Calculations on the band of the rock of CH3 bonded to O (mixed with the bend of OH bonded to Si; 7 modes per cell) at the reacting site before the step O-H* + O-Hf(OMe)3* → (O)2Hf(OMe)2* + MeOH (earlier: Hf(OMe)4 monomer binds at O-H and loses OMe as MeOH) on OH-terminated amorphous SiO2 (4.1 OH nm⁻²) (1.5 nm² cell) with rev-vdW-DF2 (remark: such values missed their lab check in r2SCAN+rVV10; one small patch, and a learned potential made the glass) yield a harmonic vibrational frequency (intensity-weighted average) of 1147 1/cm.